DFT results

Formula  Symmetry  Case  Theory  Remark  Result  measured
VSnS4  P3m1  biaxially strained by -2.25% in the (0001) plane, cell otherwise fixed  DFT (LDA)  -  magnetization M 0.16 μB per atom  -
B2 AuZn  Pm-3m  sheared by +1.5% between the [001] and [110] axes  DFT (PBE)  -  N(E) within ~0.2 eV of E_F 0.241 states/eV per atom; ⟨v_F⟩ 15.16 10⁵ m/s; E(ε) − E(0) 0.539 meV atom⁻¹; shear stress τ 0.744 GPa  -
WHfO4  Pnc2  -  DFT (PBEsol)  -  cell volume per atom 11.6 Å3/atom  -
Si7C4Ge3  R3m  at a pressure of 1.5 GPa  PBE+D2  -  N(E) within ~0.4 eV of E_F 0.246 states/eV per atom  -
YPt2CdP  P4/nmm  -  DFT (PBE)  -  N(E) within ~0.2 eV of E_F 0.476 states/eV per atom  -
Pb2MgS3  P-3m1  -  DFT (PBE)  doubtful: the gap is so narrow that the bands may be inverted  reciprocal of the direction-averaged inverse hole effective mass 0.213 m_e  -
VFe  Cmmm  on the lattice of MoFe  PBE+rVV10L  -  N(E) within ~0.4 eV of E_F 1.069 states/eV per atom; max. atomic spin moment m_s 1.939 μ_B  unstrained VFe (Pm-3m): ordered moment = 0.91 μB (for Fe, ordered alloy, average Fe moment)
NiAg2Al3  P4/mmm  under biaxial strain of +0.75% in the (001) plane  DFT (PBE)  -  strain along the (001) plane normal -1.468 %  -
Fe4B3  C2/c  -  DFT (r2SCAN)  -  magnetization M 1.14 μB per atom  -
Si7C  Amm2  under biaxial strain of -3.6% in the (001) plane  DFT (r2SCAN)  -  N(E) within ~0.2 eV of E_F 0.083 states/eV per atom; E(ε) − E(0) 31.14 meV atom⁻¹; mean in-plane normal stress in the tension-positive convention -8.076 GPa  -
Sn3Ge5  P3m1  under biaxial strain of -1% in the (0001) plane  DFT (PBE)  -  E(ε) − E(0) 2.072 meV atom⁻¹; mean in-plane normal stress in the tension-positive convention -1.196 GPa  -
WMoO6  Imma  at a pressure of 4 GPa  DFT (r2SCAN)  -  longest Mo–neighbour distance in the first coordination sphere 1.887 Å; volumetric change -2.720 %  -
InGa3Se2S2  P3m1  at 1 GPa  revTPSS  -  computed electronic band gap 1.14 eV  -
WReSSe3  P3m1  -  PBE+D3(BJ)  -  cell volume per atom 19.0 Å3/atom  -
InGa2SbBi2  P3m1  -  AM05  -  computed electronic band gap 0.00 eV  -
VSn2PtS8  -  ultrathin sheet  DFT (PBE)  -  computed electronic band gap 0.00 eV  -
TiTaO4  Cmmm  -  DFT (PBE)  -  N(E_F) 0.528 states/eV per atom; spin polarization around the Fermi energy 66.25 %; max. atomic spin moment m_s 0.508 μ_B; structural energy difference relative to the Cmc21 form -141.7 meV atom⁻¹  -
WReO6  P4/mmm  under biaxial strain of -1.2% in the (001) plane  SevenNet-0 (machine-learned potential)  -  cell volume per atom 13.7 Å3/atom  -
MoCo3  Pm-3m  -  DFT (LDA)  -  magnetization M 0.00 μB per atom  -
antifluorite Rb2Se  -  -  PBEsol+D3(BJ)  -  ε_∞ (isotropic average) 3.385; directionally averaged long-wavelength refractive index 1.840; birefringence (n_e − n_o) 0.000  -
CoAuIn4  R-3m  biaxially strained by +2.4% in the (10-10) plane, cell otherwise fixed  CHGNet 0.3.0 (machine-learned potential)  -  E(ε) − E(0) 9.140 meV atom⁻¹; mean in-plane normal stress in the tension-positive convention 2.584 GPa  -
As2S3  C2/m  -  r2SCAN+rVV10  doubtful  reciprocal of the direction-averaged inverse hole effective mass 0.528 m_e  -
Ga2AlBN4  P3m1  -  DFT (r2SCAN)  -  reciprocal of the direction-averaged inverse hole effective mass 0.623 m_e  -
SnCdSeTe  Pm  at the lattice parameters of SnGeSeTe  rVV10  -  N(E) within ~0.2 eV of E_F 0.117 states/eV per atom  -